Computed values

- Ba$_2$Sb [I4/mmm], H$_{\mathrm{i}}$ center: r²SCAN+rVV10 H–host binding energy for a single guest atom 1.18 eV, effective volume of one added hydrogen atom -0.3 Å3, total magnetic moment of the cell with one extra H atom relative to the pristine cell 0.90 μ_B
- Ac4Bi3Po [Pm-3m], interstitial H: r²SCAN+rVV10 H–host binding energy for a single guest atom 0.13 eV, effective volume of one added hydrogen atom 1.3 Å3, total magnetic moment of the cell with one extra H atom relative to the pristine cell 0.00 μ_B
- BaKAs [F$\bar{4}$3m], H$_{\mathrm{i}}$ center: r²SCAN+rVV10 H–host binding energy for a single guest atom -0.71 eV, effective volume of one added hydrogen atom 2.1 Å3, total magnetic moment of the cell with one extra H atom relative to the pristine cell 0.61 μ_B